Calculated properties

Ni₆InSb (P-6m2, #187), Hᵢ⁰, 24-site supercell by PBEsol+DMFT → largest lasting moment of a d shell in the paramagnet 0.102 μB, largest instantaneous moment of a d shell 0.985 μB